wurtzite AlN, nitrogen vacancy adjacent to substitutional silicon on the aluminum site (VN–SiAl), charge -1, spin 1/2, about Cs symmetry, nucleus: Al with 3 N at 1.93 to 1.95 Å, 2.71 Å from the atom with the most spin, mean of 2 alike
functional: PBEsol on HSE06 geometries
N↑ − N↓ in the atom's Voronoi cell: 0.167 electrons

monoclinic HfO<sub>2</sub> (-111) surface after fluorination (18.3 × 10¹⁴ F atoms/cm²), surface Hf atom (bonded to 3 O and 4 F, and to F of the adsorbate; 2.1 Å below the adsorbate-free surface's top heavy atom) beside intact adsorbed BF3, adsorbed at an areal density of 0.76/nm²
functional: PBEsol ΔSCF on r2SCAN+rVV10 geometries
remark: its lab check passed, but had no case like this; the surface is metastable, as it has a lower form; a bond of the surface opens; less sure for a transition metal in a compound
Hf 4f7/2 chemical shift referenced to the substrate's own Hf 4f7/2 line: 1.05 eV

reaction MoH2Cp2* + O* → MoH2(cyclo[CCHCHCHCH])(Cp)* + OH* on Mo(321) precovered with 10.8 O per nm², in-plane cell area 1.67 nm²
functional: r2SCAN+rVV10//rev-vdW-DF2
remark: the same calculation in rev-vdW-DF2 missed its lab check on clean surfaces' barriers; an adsorbate's ring lies on the surface, and has nearly left its metal; an adsorbed state may be short-lived; it may split as it lands; the barrier may be far too high, as the path may not begin at the reactant's lowest pose
barrier height from the separately adsorbed reactants: 2.26 eV

gaseous NbEtF4, name: ethyltetrafluoroniobium
functional: binary-encounter-Bethe (BEB) theory on G0W0 levels//ωB97X-D3(BJ)
remark: not checked against measurements
electron-impact total ionization cross section (TICS) at 100 eV: 14.2 Å²
electron-impact total ionization cross section (TICS) at 200 eV: 12.4 Å²
electron-impact total ionization cross section (TICS) at 500 eV: 7.91 Å²
electron-impact total ionization cross section (TICS) at 1000 eV: 4.96 Å²

amorphous indium zinc oxide with an atomic In:Zn ratio of 5:1, O atom (neighbours In at 2.05 Å (which has 4 O), In at 2.15 Å (5 O), In at 2.25 Å (5 O), In at 2.38 Å (6 O); 2.63 Å from the defect) at an O vacancy (charge +2; the missing O was bonded to 2 In and 2 Zn; nearest metals Zn at 2.3 Å, In at 2.4 Å, In at 2.4 Å, Zn at 2.7 Å and In at 3.8 Å)
functional: LAK with a full core hole on r2SCAN geometries
remark: such values missed their lab check; a learned potential made the glass
defect-induced shift of the same atom's O K-edge onset: -0.49 eV
E<sub>centroid</sub>(with defect) − E<sub>centroid</sub>(without defect) for the same atom's O K-edge absorption: -0.25 eV

amorphous Ga-Zn oxide (Ga:Zn = 1:1), O atom (bonded to 1 Ga and 2 Zn; to 1 Ga and 3 Zn without the defect; 2.82 Å from the defect) at an O vacancy (charge +2; the missing O was bonded to 1 Ga and 3 Zn; nearest metals Ga at 2.1 Å, Zn at 2.7 Å, Zn at 2.8 Å, Zn at 2.9 Å and Ga at 3.2 Å)
functional: LAK on r2SCAN geometries
remark: such values missed their lab check; a learned potential made the glass; includes a lasting rearrangement of the glass
electric quadrupole coupling constant C_Q of the O-17 nucleus: -4.20 MHz

amorphous InGaZnO<sub>4</sub> cooled from the melt at 3 K/ps, O atom (bonded to 1 In, 1 Ga and 1 Zn; to 1 In, 2 Ga and 1 Zn without the defect; 1.82 Å from the defect) at interstitial H (charge +1; as a hydroxyl; nearest metals Ga at 2.3 Å, Ga at 2.6 Å, In at 2.8 Å, Zn at 2.9 Å and In at 3.0 Å)
functional: LAK on r2SCAN geometries
remark: such values missed their lab check; a learned potential made the glass; includes a lasting rearrangement of the glass
electric quadrupole coupling constant C_Q of the O-17 nucleus: -2.96 MHz

α-Ge, oxygen in an interstitial position adjacent to a substitutional arsenic dopant (O<sub>i</sub>–As<sub>Ge</sub>), at the measured lattice, charge +1, C1 symmetry, local vibrational mode: the 2nd highest of 2
functional: r2SCAN
harmonic wavenumber shift Δν on substituting ¹⁸O for ¹⁶O at the defect's oxygen site: -13.7 cm-1